Computed values

Crystal & Space group & System & Theory & ¹⁷O isotropic hyperfine coupling constant [MHz] & ¹⁷O dipolar hyperfine coupling T (A∥ = a_iso + 2T) [MHz] & e²qQ/h for ¹⁷O [MHz] & Integrated spin magnetization in the atom's Voronoi volume [electrons] \\
\hline
HfSiO4 & I41/amd & N on O's site next to Y on Hf's site, charge 0, spin 1, about Cs symmetry, nucleus: O with 1 Si at 1.63 Å and 2 Hf at 2.13 to 2.29 Å, 2.59 Å from the atom with the most spin, mean of 2 alike & PBEsol on HSE06 geometries & -7.42 & -7.53 & -2.09 & 0.089 \\